1. reaction Co(tmeda)* → Co(CH3N(CH2)CH2CH2N(CH3)CH3)* + H* on Si-terminated CoSi2(111), tmeda: tetramethylethylenediamine: harmonic transition-state theory on rev-vdW-DF2 (remark: this method missed its lab check on barriers) base-10 logarithm of the forward reaction rate constant in s⁻¹ at 200 °C 2.7, base-10 logarithm of the forward reaction rate constant in s⁻¹ at 300 °C 4.6, base-10 logarithm of the forward reaction rate constant in s⁻¹ at 400 °C 6.0, base-10 logarithm of the per-site reverse rate constant in s⁻¹ at 300 °C and unit coverages 4.7
2. the gas-phase reaction Ga(acac)3 + H2O → Ga(OH)(acac)2 + Hacac, acac: acetylacetonato: ωB97M(2)//PBE0-D3(BJ) (remark: not checked against measurements; a lower saddle may have been missed; the barrier from the reactants' complex may be much higher) ΔH^‡ at 298 K for one step, referenced to isolated reactants 83.4 kJ/mol
3. (001)-oriented polar orthorhombic ZrO2 (space group Pca2_1) between short-circuited (111)-oriented platinum electrodes, 8 cation layers, mismatch taken up by straining the fcc Pt, abrupt interfaces, no domain walls, P = 0 taken at cubic fluorite: TASK on r²SCAN+rVV10 geometries (remark: the same calculation in r2SCAN+rVV10 missed its lab check; the electrode is strained by up to 5.3%; an electrode reconstructed; includes any change in the interface's bonding) electron barrier change ΔΦn upon polarization switching (away from the electrode minus toward it) -0.11 eV
4. pair of bare Ru(0001) and, as its reference, amorphous HfO2 with 6.7 OH/nm², initial uptake of HfCl4 after the inhibitor diethyl disulfide (100 Pa; a full layer wherever it stays), P_prec = 10 Pa: transition-state theory on rev-vdW-DF2//r²SCAN+rVV10 (no better than guessing on published processes) (remark: this method missed its lab check on sticking probabilities; first steps on ideal surfaces, not a film's selectivity; one patch of a glass that a learned potential made; this approach missed its lab check on selectivity; uptake on HfO2 may be too high; uptake on Ru(0001) is rough) decadic logarithm of the uptake rate ratio r(Ru(0001))/r(HfO2) at 150 °C -8.9
5. clean (0001)-oriented α-Al2O3 surface, C atom (bonded to H, C and S; C-C 1.39 Å, C-S 1.70 Å) of intact adsorbed thiophene, adsorbate coverage of 0.73 per nm²: PBEsol ΔSCF on r²SCAN+rVV10 geometries (remark: not checked against measurements) core-level C 1s binding-energy shift (relative to C bonded to H, C and S in gaseous thiophene) 0.17 eV
6. H-covered GaN(0001), reaction InCH3(g) + H* → InH(CH3)* (insertion in a surface bond) at a surface Ga atom, H on three top atoms in four, 1.05 nm² cell: RPBE//r²SCAN+rVV10 (remark: not checked against measurements; other bonds change too) ΔE‡_rev 1.15 eV
7. CH3C(CH3)(O)NC(CH3)N* dissociation into CH3C(CH3)O* and CH3C(N)N* on Cu(111): optB88-vdW//rev-vdW-DF2 (remark: the same calculation in rev-vdW-DF2 missed its lab check; the top lies below the separated reactants or products) forward activation barrier from the adsorbed reactant 0.96 eV
8. clean TiN(100), reaction WF6 → WF5* + F* at a full inhibitor layer of acetylacetone (enol) (bound by Hacac → C5H7O2* + ½ H2; 3.4 per nm²), at a gas pressure of 10 Pa, in a 1.78 nm² simulation cell: transition-state theory on optB88-vdW//r²SCAN+rVV10 (remark: not checked against measurements; a product has no bond to the surface, and might desorb; each molecule is taken to wait as the bound ion; its electronic state is in doubt; the adsorbed precursor is ionized, so this holds only at about one per cell; the product can fall back, so it assumes a further step that takes 1 s; with estimated vibrations) log10 of the site-normalized net reaction rate in s⁻¹ at 250 °C, with competing channels neglected -12.1, log10 of the site-normalized net reaction rate in s⁻¹ at 400 °C, with competing channels neglected -9.6, log10 of the site-normalized net reaction rate in s⁻¹ at 550 °C, with competing channels neglected -9.6
9. otherwise clean Ge(001)-2x1, the first atom's dimer partner being one Sn atom, reaction H* + H* → H2(g) (recombinative desorption) at neighbouring atoms of two dimers in one row (Ge-H and Ge-H), 2.56 nm² surface cell: HSE06-D3(BJ)//r²SCAN+rVV10 (remark: not checked against measurements) overall reaction energy, products separated 1.00 eV, energy of reaction to the adsorbed products (desorption not included) 0.90 eV, desorption energy of the gaseous product 0.10 eV
10. 5-layer stack of MoS2 in AbA CaC BcB CbC BaB stacking, stacking notation starts at the bottom, capitals mark anions: LDA (remark: not checked against measurements) in-plane lattice parameter a constrained to the monolayer value 3.120 Å, electrostatic potential difference (vacuum above minus vacuum below) 83.0 mV, 2D sheet polarization normal to the plane (positive toward the top) 0.735 pC/m
11. Sb_3 cluster on bare TaN(100) with a distorted cubic structure of the substrate, no reaction with the surface: GGA-PBEsol (remark: the same calculation in r2SCAN+rVV10 missed its lab check; a soft, vacancy-free slab, unlike the real crystal) energy of the heaped or upright form less the flat-lying form 1.44 eV
12. reaction NiCl(OH)(g) + e⁻ → NiCl(g) + OH⁻(g): ωB97M-V//ωB97X-D3(BJ) (remark: not checked against measurements; an electronic state is unsure) thermochemical threshold Eth(0 K) 1.93 eV